Calculated properties

| formula | space group | case | functional | remark | result |
|---|---|---|---|---|---|
| Fe | Im-3m | in shear on (112) along [11-1], other stresses relaxed | DFT (PBEsol) | past the first instability in PBEsol | E_strain at shear strain γ = 24.5% 155.2 meV per atom; E_strain at shear strain γ = 28% 193.6 meV per atom; E_strain at shear strain γ = 31.5% 234.4 meV per atom; E_strain at shear strain γ = 35% 276.9 meV per atom; E_strain at shear strain γ = 38.5% 318.9 meV per atom |
| hexagonal Pd₂Si | P-62m | Fe2P-type structure, in tension along [10-10], other stresses relaxed | r2SCAN meta-GGA | past the first instability in r2SCAN | energy relative to the unstrained structure at 5% tensile strain 11.3 meV per atom; energy relative to the unstrained structure at 7.5% tensile strain 24.1 meV per atom; energy relative to the unstrained structure at 10% tensile strain 40.5 meV per atom; energy relative to the unstrained structure at 12.5% tensile strain 58.7 meV per atom; energy relative to the unstrained structure at 15% tensile strain 77.7 meV per atom; energy relative to the unstrained structure at 17.5% tensile strain 98.3 meV per atom |
| cubic PtAl₂ | Fm-3m | fluorite-type structure, in shear on (111) along [1-10], other stresses relaxed | r2SCAN meta-GGA | past the first instability in r2SCAN | E_strain at shear strain γ = 10.5% 20.7 meV per atom; E_strain at shear strain γ = 11.4% 23.6 meV per atom; E_strain at shear strain γ = 12.2% 26.7 meV per atom; E_strain at shear strain γ = 14% 32.4 meV per atom |
| TiO2 | P42/mnm | rutile-type structure, in shear on (110) along [001], other stresses relaxed | r2SCAN meta-GGA | past the first instability in r2SCAN | E_strain at shear strain γ = 24.5% 227.9 meV per atom; E_strain at shear strain γ = 26.2% 255.3 meV per atom; E_strain at shear strain γ = 28% 281.7 meV per atom |
| cubic NaCl | Fm-3m | in tension along [110], other stresses relaxed | r2SCAN meta-GGA | past the first instability in r2SCAN | energy relative to the unstrained structure at 28.7% tensile strain 140.5 meV per atom; energy relative to the unstrained structure at 30% tensile strain 149.6 meV per atom; energy relative to the unstrained structure at 32.5% tensile strain 167.7 meV per atom; energy relative to the unstrained structure at 35% tensile strain 185.7 meV per atom; energy relative to the unstrained structure at 37.5% tensile strain 203.6 meV per atom |